compound	space group	system	theory	result
Ca₄N₄Ti	P1̄	carbon replacing nitrogen, 2i site at (0.12, 0.17, 0.57), under the growth conditions most favorable for the defect	r2SCAN with HSE06 band edges	formation energy in the +1 charge state with the Fermi level at the valence band maximum 0.98 eV; formation energy in the 0 charge state with the Fermi level at the valence band maximum 1.63 eV; formation energy in the -1 charge state with the Fermi level at the valence band maximum 2.99 eV
AgAl₂CuTe₄	I4̄	(101) face, Te-terminated, with Al beneath, from the bulk band edges	HSE06	EA 3.43 eV